First-principles data

Formula  Symmetry  System  Functional  Change in total cell magnetization due to one vacancy [Bohr magnetons]
monoclinic LaY5W4Sb2O24  P2, monoclinic  neutral tungsten vacancy  PBEsol  0.00